Calculations on Al3Si3Yb2 in Amm2 with r²SCAN yield an energy of formation of -0.39 eV/atom. With r2SCAN+rVV10, we obtain for Cs2NiI4 in P21/m a volume of 44.0 Å³/atom. With PBEsol, harmonic, we obtain for BaOs4Sb12 skutterudite (element: Ba) a lowest optical phonon at Γ (negative if imaginary) by PBEsol of 64 cm⁻¹, a highest phonon at Γ without the LO shift by PBEsol of 202 cm⁻¹, a lowest phonon among the waves that double the cell (negative if imaginary) by PBEsol of 47 cm⁻¹, a most imaginary phonon (negative, or 0 if there is none) by PBEsol of 0 cm⁻¹, a top of the phonon spectrum by PBEsol of 214 cm⁻¹ and a mean phonon frequency by PBEsol of 131 cm⁻¹. Calculations on B3La4N6 in C2/m with r2SCANh yield an energy of formation of -1.42 eV/atom. With r²SCAN, we obtain for S4Se2Si4Sn in I-4m2 a volume of 28.9 Å³/atom. Calculations on Al4Te9Tl2 in P-1 with HSE yield a computed band gap of 1.57 eV. Calculations on beryllium carbonate in P42/mbc with r²SCAN yield an energy of formation of -2.05 eV/atom. In experiments on BeCO3 (phase not stated), the formation enthalpy is -245 kcal/mol (298.15 K). Calculations on As4AuRbSi4 in P2/m with HSE yield a computed band gap of 0.77 eV. With r²SCAN, we obtain for Al2CdZr in P4/mmm a net moment of 0.00 μB/atom. With r2SCAN+rVV10, we obtain for CaI4Sr in Imma a net moment of 0.00 μB/atom. Calculations on CrF6PdRb in F-43m with HSE yield a computed least direct gap of 4.12 eV and a density of 4.29 g/cm³. With r2SCAN+U, we obtain for Cs3O16V7 in R3m an energy of formation of -2.46 eV/atom. Calculations on As3K2Mo3Rb in P21/m with r²SCAN yield a density of 4.36 g/cm³ and a cohesive energy of 3.47 eV/atom. With r²SCAN, we obtain for HfMgS6Y2 in P21/c a density of 4.51 g/cm³, an energy above competing phases of 9 meV/atom and a cohesive energy of 5.48 eV/atom. Calculations on LiLuO2 in Pnma with r²SCAN yield an electronic permittivity by r2SCAN of 3.61. Calculations on LaSbSm in P4/nmm with GGA-PBEsol yield an energy to lift an f electron into the empty bands, in the Hubbard-I limit of 5.0 eV. With PBE0, we obtain for Ca8F48TiZr7 in Fm-3m a volume of 19.3 Å³/atom. Calculations on Co5Ni4V3 in C2/m with r²SCAN yield a density of 8.63 g/cm³, an energy above competing phases of 24 meV/atom, a cohesive energy of 4.81 eV/atom and a states at Fermi level of 0.58 per eV per atom. Calculations on Li7Pb3Zn6 in P-43m with r²SCAN yield a density of 6.51 g/cm³, an energy above competing phases of 63 meV/atom, a cohesive energy of 1.97 eV/atom and a states at Fermi level of 0.19 per eV per atom. With r2SCAN+rVV10, we obtain for Al2BaS6Si in Cc an energy of formation of -1.44 eV/atom. Calculations on Br6Cs2Ni in Fm-3m with HSE yield a computed band gap of 1.08 eV. Calculations on CoCs2O3 in Cmcm with r²SCAN yield an energy of formation of -1.45 eV/atom. With r²SCAN, we obtain for Ag2AsCl5 in P-1 a volume of 26.2 Å³/atom. Calculations on F7Fe2Rb in Pmc21 (transition: Néel) with r2SCAN+U fit to orders, Monte Carlo yield a Néel temperature by the fit to orders of 264 K. Calculations on NaSe2Ta in P63/mmc with HSEsol yield a computed least direct gap of 1.73 eV, a density of 7.68 g/cm³ and an energy above competing phases of -23 meV/atom. Calculations on Ba3V2O8 in R-3m with HSE yield a computed band gap of 5.38 eV. When it is measured, the optical gap is 4.0 eV (rhombohedral, fundamental absorption boundary, optical absorption). With r²SCAN, we obtain for W3MoB4 in Amm2 a volume of 10.3 Å³/atom. With r²SCAN, we obtain for GdBiHfO2 in I4mm a largest atomic moment of 6.87 μB, a magnetisation of 0.00 T, a size of the spin polarisation at Fermi level of 0.0 % and a lead of parallel spins over the best other order of -2 meV per magnetic atom. With r²SCAN, we obtain for Li2ThRe2O7 in I4/mmm a largest atomic moment of 1.14 μB, a magnetisation of 0.00 T and a lead of parallel spins over the best other order of -134 meV per magnetic atom. Calculations on AuLaSi in I41md with GGA-PBE yield a volume of 23.5 Å³/atom. With r²SCAN, we obtain for phosphorus oxynitride in Pmn21 a shear modulus of 88 GPa and a Young's modulus of 201 GPa. With r2SCAN+rVV10, we obtain for half-Heusler HfPbPt an energy of formation of -0.78 eV/atom.